DFT-PBE predicts that rhenium dioxide (ReO₂) in Fm-3m, #225 has an E_f of -0.96 eV per atom. Experimentally, ReO2 (phase not stated) has a formation enthalpy of -424.7 kJ/mol (298 K).
DFT-PBE gives Th₂IrGa₃ in Pmma, #51 (no spin) an E_f of -0.67 eV per atom.
DFT (r2SCAN) gives KBH₃ in R-3m, #166 an E_f of -0.42 eV per atom.
r²SCAN+U gives thallium manganese chloride (TlMnCl₃) in P4/mbm, #127 an E_f of -1.47 eV per atom.
DFT (r2SCAN) predicts that K₂HfS₃ in C2/c, #15 has an E_f of -1.72 eV per atom.
DFT-PBE gives YGeTaO₆ in P312, #149 an E_f of -2.66 eV per atom.
DFT (r2SCAN) gives Zr₃Pd₄Cd in Im-3m, #229 an E_f of -0.53 eV per atom.
DFT (r2SCAN) gives Mn₆PtGa in P-6m2, #187 an E_f of -0.30 eV per atom.
DFT (r2SCAN) predicts that Gd₂AuON in I-4m2, #119 has an E_f of -1.91 eV per atom.
DFT (r2SCAN) predicts that CeCoCu in Pnma, #62 has an E_f of -0.04 eV per atom.
r²SCAN+rVV10 predicts that Ca₂PbI₆ in R-3, #148 has an E_f of -1.48 eV per atom.
DFT (r2SCAN) predicts that MgSn₂F₆ in C2/c, #15 has an E_f of -2.85 eV per atom.
HSEsol gives Cs₂KSbBr₆ in Fm-3m, #225 an E_f of -1.43 eV per atom.
r²SCAN+rVV10 predicts that Cs₂(OH)Br in P2₁/m, #11 has an E_f of -1.68 eV per atom.
PBE+U predicts that Na₂Fe₃O₅ in P-3m1, #164 has an E_f of -1.64 eV per atom.
DFT (r2SCAN) gives Mg₂NiGa in Fm-3m, #225 an E_f of -0.09 eV per atom.
DFT (r2SCAN) gives BaTiF5 in P212121 an E_f of -3.92 eV per atom.
r²SCAN+rVV10 predicts that Ba₂InBr₅ in I4/mcm, #140 has an E_f of -2.03 eV per atom.
DFT-PBE gives Th3Pd3Bi4 in I-43d an E_f of -0.83 eV per atom.
DFT (r2SCAN) predicts that LiTl3F6 in Fm-3m has an E_f of -2.23 eV per atom.
DFT (r2SCAN) gives CaNi₅Si₃ in P4/mmm, #123 an E_f of -0.56 eV per atom.
r²SCAN+rVV10 gives manganese disulfide (MnS₂) in R-3m, #166 an E_f of -0.80 eV per atom. Measurements on MnS2 (Pa-3) find a formation enthalpy of -53.5 kcal/mol, or -0.773 eV/atom (298 K).
r²SCAN+rVV10 predicts that CaCuN in P4/mmm, #123 has an E_f of -0.60 eV per atom.
DFT (r2SCAN) gives MgHf2Hg3 in P4/mmm an E_f of -0.12 eV per atom.
DFT-PBE gives Y3Co4 in Amm2 an E_f of -0.18 eV per atom.
r²SCAN+rVV10 gives Ba₃SnS₄ in Pm-3m, #221 an E_f of -1.90 eV per atom.
DFT-PBEsol gives Ni₃Be₄ in R-3, #148 an E_f of -0.41 eV per atom.
DFT (r2SCAN) predicts that TiBeGe in P4/nmm has an E_f of -0.41 eV per atom.
DFT (r2SCAN) predicts that TaV₂Si in Ama2, #40 has an E_f of -0.40 eV per atom.
DFT (r2SCAN) gives Ru₄SnSi₃ in R3, #146 (no spin) an E_f of -0.42 eV per atom.
DFT (r2SCAN) predicts that KZr₃Te₆ in R-3, #148 has an E_f of -1.15 eV per atom.
DFT (r2SCAN) gives LiMo₄S₈ in R3m, #160 an E_f of -0.97 eV per atom.